Calculated properties

Compound & Symmetry & Method & Result \\
\hline
(01-12)-oriented Hf3Zr9O4 surface & R32, #155 & r2SCAN & surface energy 2.08 J/m² \\
YRu2Si2 & I4/mmm, #139 & r2SCAN & volume 16.6 Å³ per atom \\
ZnIn2SnN4 & I-42m, #121 & r2SCAN+rVV10 & formation energy -0.13 eV per atom \\
RbTl3Sr8BiNb11O40 & Pm, #6 & r2SCANh & formation energy -2.85 eV per atom \\
BiHf23O48 & Imm2, #44 & r2SCAN & volume 11.2 Å³ per atom \\
AgPbCu15Zn7Sn8S32 & P1 & r2SCANh & formation energy -0.57 eV per atom \\
KSc4As2Te3 & P6_3/mmc, #194 & r2SCAN & net magnetic moment 0.00 μB per atom \\
PaVO5 & Pbcm, #57 & r2SCAN & formation energy -3.20 eV per atom \\